Calculated properties

* Fe2MnAl in I4/mmm, (100) surface: DFT-r2SCAN work function 4.2 eV